SnPbAuBr7 (P1) | DFT-r2SCAN (remark: doubtful) | one-third of the trace of the high-frequency dielectric tensor: 5.275 | polarization-averaged long-wavelength refractive index: 2.297
LiNbO3-type zinc metastannate (R3c) | r2SCAN+D3(BJ) | one-third of the trace of the high-frequency dielectric tensor: 4.295 | polarization-averaged long-wavelength refractive index: 2.072
MgInAlS4 (I-4) | DFT-r2SCAN | one-third of the trace of the high-frequency dielectric tensor: 4.466 | polarization-averaged long-wavelength refractive index: 2.113 | linear birefringence (e-ray index minus o-ray index): 0.025
Na2HPS4 (Cm) | DFT-PBEsol | one-third of the trace of the high-frequency dielectric tensor: 3.849 | polarization-averaged long-wavelength refractive index: 1.962